* PdGa5 in I4/mcm: DFT-PBEsol (remark: doubtful) DOS within ~0.4 eV of EF 0.241 states/eV per atom
* MoW2Al in Imm2: DFT-r2SCAN DOS within ~0.4 eV of EF 0.590 states/eV per atom, alloy formation enthalpy from the Immm parent compounds Mo3Al and W3Al 6.327 meV atom⁻¹
* TaWS2Se2 in P3m1, S-site P (next to 3 W), 12.5% P-doped: optB88-vdW (remark: doubtful: the cells may differ in a second way, such as a distortion that only some of them made, so their differences needn't come from the stated change) DOS within ~0.4 eV of EF 0.453 states/eV per atom
* NbTi3Si2Ge2 in Pm, Si-site Cu (site 1 of 2), 1/8 substitution: r2SCAN+rVV10 DOS within ~0.4 eV of EF 0.535 states/eV per atom
* Fe3O4 (iron(II,III) oxide) in I41/amd: DFT (LDA) DOS within ~0.4 eV of EF 0.491 states/eV per atom, spin polarization ratio near the Fermi energy -77.00 %, largest atomic spin magnetic moment 3.676 μ_B; vs lab value: Fe3O4 (Fd-3m): ordered moment = 3.82 μB (for Fe, A site, polarized neutron diffraction)
* MoVS4 in P-6m2: DFT-r2SCAN DOS within ~0.4 eV of EF 0.157 states/eV per atom, spin polarization ratio near the Fermi energy -36.37 %, largest atomic spin magnetic moment 0.849 μ_B
* Hf2TiCN2 in P3m1, C-site S, 1/4 substitution: optB88-vdW DOS within ~0.4 eV of EF 0.313 states/eV per atom
* NbMoSe4 in P-6m2: PBE+D3(BJ) DOS within ~0.4 eV of EF 0.387 states/eV per atom